At the HSE06+D3 level, the potassium lithium telluride KLiTe in #62 shows a net spin moment of 0.00 Bohr magnetons per atom.
According to r²SCAN, intermetallic Nb₂Sn in #139 has a net spin moment of 0.00 Bohr magnetons per atom.